DFT results

r2SCAN+rVV10 predicts that Se4TiZr in No. 74 has a formation energy of -1.41 eV/atom.
DFT (PBE) gives IrMn2Pt in No. 123 a formation energy of -0.34 eV/atom.
vdW-DF-cx predicts that silver monobromide in No. 129 has a formation energy of -0.23 eV/atom. Experiment gives AgBr (Fm-3m) a formation enthalpy of -100.4 kJ/mol (298.15 K).
optB86b-vdW gives α-tin(II) oxide in No. 129 a formation energy of -1.41 eV/atom. In experiments on it, the formation enthalpy is -286 kJ/mol (tetragonal).
r2SCAN meta-GGA predicts that Ni3PS4 in No. 121 (no spin) has a formation energy of -0.30 eV/atom.
r2SCAN meta-GGA gives B2Ir3La in No. 191 a formation energy of -0.71 eV/atom.
r2SCAN+rVV10 gives In2MoS2 in No. 187 a formation energy of -0.58 eV/atom.
r2SCAN meta-GGA gives Ba2O3 in No. 99 a formation energy of -2.34 eV/atom.
r2SCAN+rVV10 gives potassium metaborate in No. 167 a formation energy of -2.50 eV/atom. Measurements on KBO2 (R-3c) find a formation enthalpy of -981.6 kJ/mol, or -2.543 eV/atom (298.15 K).
r2SCAN+rVV10 predicts that perovskite potassium zinc trifluoride in No. 221 has a formation energy of -2.88 eV/atom.
r2SCAN+D4 predicts that ClMoNO in No. 11 has a formation energy of -1.05 eV/atom.
r2SCAN+rVV10 predicts that Cs3RhClF5 in C2/m has a formation energy of -2.51 eV/atom.
r2SCAN+rVV10 gives GeIn2S2 in No. 166 a formation energy of -0.55 eV/atom.
r2SCAN+D4 predicts that BiFO5Te2 in No. 4 has a formation energy of -1.36 eV/atom.
r2SCAN meta-GGA gives F3GeH4N in No. 160 a formation energy of -1.38 eV/atom.
r2SCAN meta-GGA predicts that zirconium monogermanide in No. 63 has a formation energy of -0.86 eV/atom.
r2SCAN meta-GGA gives Hf2N2Re3 in No. 139 a formation energy of -1.05 eV/atom.
r2SCAN meta-GGA gives Bi3Nb2NiZr3 in No. 193 a formation energy of -0.29 eV/atom.
r2SCAN meta-GGA gives DyN2W in No. 12 a formation energy of -0.81 eV/atom.
DFT (PBEsol) predicts that Hg3Sn in No. 221 has a formation energy of 0.03 eV/atom.
r2SCAN+rVV10 gives NASICON-type CsZP a formation energy of -3.00 eV/atom.
r2SCAN meta-GGA predicts that CsHO4W in No. 14 has a formation energy of -2.07 eV/atom.
r2SCAN+rVV10 predicts that Ac2LiO6P in No. 13 has a formation energy of -3.24 eV/atom.
r2SCAN meta-GGA predicts that YFeNiPt3 in P-6m2 has a formation energy of -0.60 eV/atom.